DFT results

Crystal	Symmetry	Case	Theory	Remark	Result
Cs2RbAsF6	Fm-3m	(110) surface, 10.0 Å film	r2SCAN+rVV10	-	surface energy γ 0.36 J/m²
BiIn<sub>3</sub>Te<sub>4</sub>	I4/mmm, tetragonal	(100) face, 12.5 Å thick layer	GGA-PBEsol	-	surface energy γ 0.27 J/m²
AlLa<sub>2</sub>Pd<sub>6</sub>	P-3m1, trigonal	(10-10) face, 14.9 Å thick layer	HSE06 hybrid DFT	doubtful: it includes the strain energy of another functional's geometry	surface energy γ 1.29 J/m²
CuGa<sub>5</sub>	I4/mcm, tetragonal	Co-on-Cu substitution, 1 out of 4	GGA-PBEsol	-	substitutional energy -1.07 eV
O<sub>5</sub>TaV	P4/n, tetragonal	(100) face, 3.4 Å thick layer	HSE06 hybrid DFT	doubtful: the cell's symmetry or starting geometry may have kept it from a lower structure	VBM depth below vacuum 7.52 eV
Pd2Te3	R-3c	(10-11) surface, 8.6 Å film	HSE06 hybrid DFT	-	work function φ 5.00 eV
Ag<sub>4</sub>Ge<sub>2</sub>Sc<sub>3</sub>	P31m, trigonal	neutral Ag self-interstitial, simulation box of 27 atoms	HSE06 hybrid DFT	-	average DOS within approximately ±0.4 eV of the Fermi level 0.304 states/eV per atom
AlLa<sub>2</sub>Si	P2<sub>1</sub>/m, monoclinic	-	r2SCAN meta-GGA	-	minimum nearest-neighbour distance 2.574 Å
Sc4Ag2ZnGa	R-3m	(11-20) surface, 11.8 Å film	r2SCAN meta-GGA	-	average DOS within approximately ±0.2 eV of the Fermi level 0.798 states/eV per atom
Mg6Pt8ZnCd	Cmmm	-	BLYP	doubtful: it includes the strain energy of another functional's geometry	ΔE<sub>mix</sub> vs. I4/mmm Mg<sub>3</sub>Pt<sub>4</sub>Zn and I4/mmm Mg<sub>3</sub>Pt<sub>4</sub>Cd 2.339 meV/atom
AgAl<sub>3</sub>	P4/nmm, tetragonal	(101) face, 11.3 Å thick layer	HSE06 hybrid DFT	-	theoretical band-gap energy 0.00 eV
Au<sub>2</sub>PdZn<sub>3</sub>Zr<sub>3</sub>	P-62m, hexagonal	(10-10) face, 6.4 Å thick layer	HISS	doubtful: it includes the strain energy of another functional's geometry	surface energy γ 2.02 J/m²
MgCd3ZnS3Se2	Cm	-	DFT-LDA	-	hole effective mass (harmonic mean over directions) 0.276 m_e
AgAlLaY	P4mm, tetragonal	In-on-Al substitution, 1 out of 8	r2SCAN meta-GGA	-	cell parameter a 3.634 Å; unit cell dimension c 7.815 Å; mean dopant-site bond length (CN = 13) 3.401 Å; relative variation of the volume per atom 0.818 %
Ga5As3Se3	Pmm2	Ge substituting for As (site 1 of 2), 1 in 12	r2SCAN meta-GGA	-	cell parameter a 3.927 Å; cell length b 11.86 Å; unit cell dimension c 5.685 Å; mean dopant-site bond length (CN = 4) 2.397 Å; relative variation of the volume per atom 0.141 %
AgPd<sub>5</sub>Si	P4/mmm, tetragonal	Mg-on-Ag substitution, 1 out of 4	rev-vdW-DF2	-	average DOS within approximately ±0.4 eV of the Fermi level 0.551 states/eV per atom
CuNiSc	Cmcm, orthorhombic	-	GGA-PBEsol	-	lowest optical phonon frequency at Γ (imaginary shown as negative) 111.3 cm^-1
LaTiSb2	P4/nmm	(100) surface, 12.7 Å film	r2SCAN meta-GGA	-	surface energy γ 1.08 J/m²
layered perovskite O<sub>4</sub>Sr<sub>2</sub>V	-	-	r2SCAN meta-GGA	-	net magnetization 0.14 μB/atom
Na2ScCrSe4	P2/m	neutral Na vacancy (site 1 of 2), 32-atom cell, from the pure elements	GGA-PBEsol	-	formation enthalpy 2.10 eV
ordered Si<sub>1.5</sub>Ge<sub>0.5</sub>C	Cmc2<sub>1</sub>, orthorhombic	-	DFT-LDA	-	hole effective mass (harmonic mean over directions) 0.594 m_e; ΔE<sub>mix</sub> vs. P63mc SiC and P63mc SiGe 219.4 meV/atom
F<sub>6</sub>MnNaRb<sub>2</sub>	-	(100) film, approximately 12 Å thick, with Br on the outermost F sites	GGA-PBEsol	-	work function φ 4.80 eV
FePV	Pnma, orthorhombic	-	AM05	-	average DOS within approximately ±0.4 eV of the Fermi level 0.788 states/eV per atom
AlNiRu<sub>2</sub>SiTi	I4mm, tetragonal	-	GGA-PBEsol	-	E<sub>form</sub> -0.67 eV/atom
TaMnIrRh	I-4m2	neutral Ir-on-Ta antisite, 32-atom cell	TASK	-	average DOS within approximately ±0.4 eV of the Fermi level 0.505 states/eV per atom; spin polarization P close to the Fermi level -12.44 %; net magnetic moment of the simulation cell (spin only) 0.690 Bohr magnetons; maximum local spin moment 3.981 Bohr magnetons
Sc3RuGa2Al3	P31m	Sn substituting for Ga, 1 in 6	r2SCAN meta-GGA	-	cell parameter a 6.677 Å; unit cell dimension c 4.169 Å; mean dopant-site bond length (CN = 9) 2.872 Å; relative variation of the volume per atom 1.783 %
As<sub>7</sub>Ga<sub>6</sub>In	R3m, rhombohedral	neutral Ga vacancy defect (site 4 of 6), 42-atom host supercell, chemical potentials taken from the elemental phases	r2SCAN meta-GGA	doubtful	formation enthalpy 3.72 eV
CCrNNb	R3m, rhombohedral	-	r2SCAN meta-GGA	-	elastic modulus C<sub>12</sub> 153.1 GPa; elastic modulus C<sub>13</sub> 159.0 GPa; elastic modulus C<sub>33</sub> 417.6 GPa; elastic modulus C<sub>44</sub> 156.3 GPa; maximum local spin moment 2.251 Bohr magnetons; Poisson's ratio (Hill) 0.242
CoNiPt<sub>2</sub>	I4/mmm, tetragonal	(100) face, 3.8 Å thick layer	r2SCAN meta-GGA	-	average nearest-neighbor distance 2.543 Å; slab thickness between the outermost nuclei 1.864 Å; minimum nearest-neighbour distance 2.525 Å
Br<sub>6</sub>K<sub>2</sub>Os	C2/m, monoclinic	-	PET-OMat-S (machine-learned potential)	-	E<sub>form</sub> -1.03 eV/atom
MgPd<sub>4</sub>Pt<sub>4</sub>	I4/mmm, tetragonal	-	EAM (force field)	-	volume per atom 15.2 Å3/atom
ordered In<sub>0.25</sub>Ga<sub>0.75</sub>P<sub>0.875</sub>As<sub>0.125</sub>	Cm, monoclinic	neutral Ga vacancy defect (site 2 of 4), 32-atom host supercell, chemical potentials taken from the elemental phases	PET-OMAD-S (machine-learned potential)	-	formation enthalpy 3.64 eV